Simulation summary

Task: estimate the r²SCANh result for Ca₃Mg₆Sb₂PAs₃ in P31m.
Answer: ΔE_mix vs. P3m1 CaMg₂PAs and P3m1 CaMg₂SbAs 3.893 meV/atom